Computed values

The reaction MoF6 → MoF5* + F* on bare Pt(111) (1.07 nm² cell, gas at 10 Pa) was studied in transition-state theory on rev-vdW-DF2//r2SCAN+rVV10 (remark: this method missed its lab check on sticking probabilities; a higher saddle may lie on the way; a structure isn't fully relaxed; its electronic state is in doubt; the product can fall back, so it assumes a further step that takes 1 s), where its log10 of the net rate per site in s⁻¹, ignoring competing reactions (150 °C) equals -17.6, its log10 of the net rate per site in s⁻¹, ignoring competing reactions (250 °C) equals -16.3, its log10 of the net rate per site in s⁻¹, ignoring competing reactions (350 °C) equals -15.4 and its log10 of the net rate per site in s⁻¹, ignoring competing reactions (450 °C) equals -14.7.

The reaction O-H* + Zr(NMe2)4 → O-Zr(NMe2)3* + HNMe2 (Zr(NMe2)4 = tetrakis(dimethylamido)zirconium) on model native oxide of Cu: Cu$_{2}$O(100), bridging OH coverage 5.6 per nm² (10 Pa gas pressure, 1.43 nm² cell) was studied in transition-state theory on r2SCAN+rVV10 (remark: this method missed its lab check on sticking probabilities; a higher saddle may lie on the way; an upper limit; includes a rearrangement of the surface; no saddle was found), where its log10 of the net rate per site in s⁻¹, ignoring competing reactions (150 °C) equals 4.2, its log10 of the net rate per site in s⁻¹, ignoring competing reactions (250 °C) equals 4.1, its log10 of the net rate per site in s⁻¹, ignoring competing reactions (350 °C) equals 4.1 and its log10 of the net rate per site in s⁻¹, ignoring competing reactions (450 °C) equals 4.1.

Within transition-state theory on optB88-vdW//r2SCAN+rVV10, the reaction O-H* + Ru(EtCp)2 → O-Ru(EtCp)* + EtCpH (Ru(EtCp)2 = bis(ethylcyclopentadienyl)ruthenium) at a full inhibitor layer of 2,2,6,6-tetramethyl-3,5-heptanedione (enol) (bound by Hthd + OH* → C11H19O2* + H2O; 1.4 per nm²) on amorphous SiO$_{2}$ with 4.1 OH/nm² (10 Pa gas pressure, 1.45 nm² cell) (remark: not checked against measurements; one patch of a glass that a learned potential made; the reference layer relaxed to a lower form; the slab has a lower form; with estimated vibrations) is found to have a log10 of the net rate per site in s⁻¹, ignoring competing reactions (150 °C) of -30.0, a log10 of the net rate per site in s⁻¹, ignoring competing reactions (250 °C) of -24.0 and a log10 of the net rate per site in s⁻¹, ignoring competing reactions (350 °C) of -20.1.

Within transition-state theory on rev-vdW-DF2//r2SCAN+rVV10, the reaction MoCl5 → MoCl4* + Cl* at a full inhibitor layer of ethanol (bound by EtOH → C2H5O* + ½ H2; 5.9 per nm²) on bare Mo(110) slab (10 Pa gas pressure, 1.54 nm² cell) (remark: not checked against measurements; an upper limit; its electronic state is in doubt; other bonds change too; the adsorbed precursor is ionized, so this holds only at about one per cell; the inhibitors move aside, over an unknown barrier; with estimated vibrations) is found to have a log10 of the net rate per site in s⁻¹, ignoring competing reactions (250 °C) of 4.1, a log10 of the net rate per site in s⁻¹, ignoring competing reactions (400 °C) of 4.1 and a log10 of the net rate per site in s⁻¹, ignoring competing reactions (550 °C) of 4.0.

Within transition-state theory on rev-vdW-DF2//r2SCAN+rVV10, the reaction Ru(chd)(CO)3 → Ru(chd)(CO)2* + CO* (Ru(chd)(CO)3 = tricarbonyl(1,3-cyclohexadiene)ruthenium) at a full inhibitor layer of acetylacetone (enol) (bound by Hacac → C5H7O2* + ½ H2; 3.4 per nm²) on bare TiN(100) (1.78 nm² cell, gas at 10 Pa) (remark: not checked against measurements; from a constrained structure, not a true saddle; its electronic state is in doubt; the final products' energy is unknown; with estimated vibrations) is found to have a log10 of the net rate per site in s⁻¹, ignoring competing reactions (150 °C) of -39.5, a log10 of the net rate per site in s⁻¹, ignoring competing reactions (250 °C) of -32.5 and a log10 of the net rate per site in s⁻¹, ignoring competing reactions (350 °C) of -27.7.

The reaction Ru(chd)(CO)3 → Ru(chd)(CO)3* (between the inhibitors; Ru(chd)(CO)3 = tricarbonyl(1,3-cyclohexadiene)ruthenium) at a full inhibitor layer of pyridine (bound by pyridine → pyridine*; 2.5 per nm²) on bare Ru(0001) (1.57 nm² cell, gas at 10 Pa) was studied in transition-state theory on optB88-vdW//r2SCAN+rVV10 (remark: not checked against measurements; from a constrained structure, not a true saddle; the inhibitors move aside, over an unknown barrier; the top may be a constrained point on the way into the layer; with estimated vibrations), where its log10 of the net rate per site in s⁻¹, ignoring competing reactions (150 °C) equals -11.7, its log10 of the net rate per site in s⁻¹, ignoring competing reactions (250 °C) equals -10.1 and its log10 of the net rate per site in s⁻¹, ignoring competing reactions (350 °C) equals -9.1.

The reaction O-H* + MoO2Cl2 → O-MoO2Cl* + HCl at a full inhibitor layer of 1,3-diisopropylimidazol-2-ylidene (bound by IiPr → IiPr*; 0.9 per nm²) on amorphous Al$_{2}$O$_{3}$ with 7.2 OH/nm² (10 Pa gas pressure, 1.11 nm² cell) was studied in transition-state theory on optB88-vdW//r2SCAN+rVV10 (remark: not checked against measurements; one patch of a glass that a learned potential made; the slab has a lower form; with estimated vibrations), where its log10 of the net rate per site in s⁻¹, ignoring competing reactions (250 °C) equals 4.2, its log10 of the net rate per site in s⁻¹, ignoring competing reactions (400 °C) equals 4.2 and its log10 of the net rate per site in s⁻¹, ignoring competing reactions (550 °C) equals 4.1.

Within transition-state theory on optB88-vdW//r2SCAN+rVV10, the reaction Ru(tmm)(CO)3 → Ru(tmm)(CO)2* + CO (Ru(tmm)(CO)3 = tricarbonyl(trimethylenemethane)ruthenium) at a full inhibitor layer of benzenethiol (bound by PhSH + NH2* → C6H5S* + NH3; 3.4 per nm²), less one molecule per cell, on amorphous Si$_{3}$N$_{4}$ with 4.3 NH$_{2}$ and 4.3 NH per 100 Å² of surface (10 Pa gas pressure, 1.16 nm² cell) (remark: not checked against measurements; an unconfirmed saddle; its edge-sharing tetrahedra may be unusually reactive; one patch of a glass that a learned potential made; the slab has a lower form; with estimated vibrations) is found to have a log10 of the net rate per site in s⁻¹, ignoring competing reactions (150 °C) of -17.2, a log10 of the net rate per site in s⁻¹, ignoring competing reactions (250 °C) of -13.9 and a log10 of the net rate per site in s⁻¹, ignoring competing reactions (350 °C) of -11.7.

The reaction [C5H7O2]* + Zr(NMe2)4 → NMe2* + [C5H7O2]Zr(NMe2)3* (Zr(NMe2)4 = tetrakis(dimethylamido)zirconium) at a full inhibitor layer of acetylacetone (enol) (bound by Hacac → C5H7O2* + ½ H2; 2.7 per nm²), less one molecule per cell, on bare Cu(111) slab (10 Pa gas pressure, 1.48 nm² cell) was studied in transition-state theory on rev-vdW-DF2//r2SCAN+rVV10 (remark: not checked against measurements; a product has no bond to the surface, and might desorb; from a constrained structure, not a true saddle; the product can fall back, so it assumes a further step that takes 1 s; with estimated vibrations), where its log10 of the net rate per site in s⁻¹, ignoring competing reactions (150 °C) equals 3.4, its log10 of the net rate per site in s⁻¹, ignoring competing reactions (250 °C) equals -0.5 and its log10 of the net rate per site in s⁻¹, ignoring competing reactions (350 °C) equals -3.2.

The reaction O-[C5H13O2Si]* + Ru(EtCp)2 → O-Ru(EtCp)* + [C5H13O2Si]EtCp* (Ru(EtCp)2 = bis(ethylcyclopentadienyl)ruthenium) at a full inhibitor layer of trimethoxy(propyl)silane (bound by Si(nPr)(OMe)3 + H* → SiC5H13O2* + CH4O; 2.5 per nm²), less one molecule per cell, on amorphous HfO$_{2}$ with 6.7 OH/nm² (10 Pa gas pressure, 1.19 nm² cell) was studied in transition-state theory on optB88-vdW//r2SCAN+rVV10 (remark: not checked against measurements; from a constrained structure, not a true saddle; one patch of a glass that a learned potential made; the final products' energy is unknown; with estimated vibrations), where its log10 of the net rate per site in s⁻¹, ignoring competing reactions (150 °C) equals -54.2, its log10 of the net rate per site in s⁻¹, ignoring competing reactions (250 °C) equals -44.1 and its log10 of the net rate per site in s⁻¹, ignoring competing reactions (350 °C) equals -37.3.

Within transition-state theory on optB88-vdW//r2SCAN+rVV10, the reaction MoO2Cl2 → MoO2Cl* + Cl* at a full inhibitor layer of acetic acid (bound by AcOH → C2H3O2* + ½ H2; 7.4 per nm²), less one molecule per cell, on bare W(110) slab (10 Pa gas pressure, 1.48 nm² cell) (remark: not checked against measurements; a product has no bond to the surface, and might desorb; an unconfirmed saddle; the inhibitors move aside, over an unknown barrier; the product can fall back, so it assumes a further step that takes 1 s; with estimated vibrations) is found to have a log10 of the net rate per site in s⁻¹, ignoring competing reactions (250 °C) of -17.9, a log10 of the net rate per site in s⁻¹, ignoring competing reactions (400 °C) of -17.1 and a log10 of the net rate per site in s⁻¹, ignoring competing reactions (550 °C) of -16.5.

Within transition-state theory on ωB97M-V//r2SCAN+rVV10, the reaction O-H* + MoO2Br2 → O-MoO2Br* + HBr on amorphous MoO$_{3}$ with 4.1 OH/nm² (model of the native oxide on Mo) (10 Pa gas pressure, 1.46 nm² cell) (remark: r2SCAN+rVV10 missed its lab check on sticking probabilities; an upper limit; from a constrained structure, not a true saddle; one patch of a glass that a learned potential made; with estimated vibrations) is found to have a log10 of the net rate per site in s⁻¹, ignoring competing reactions (150 °C) of -5.7, a log10 of the net rate per site in s⁻¹, ignoring competing reactions (250 °C) of -4.8, a log10 of the net rate per site in s⁻¹, ignoring competing reactions (350 °C) of -4.2 and a log10 of the net rate per site in s⁻¹, ignoring competing reactions (450 °C) of -3.7.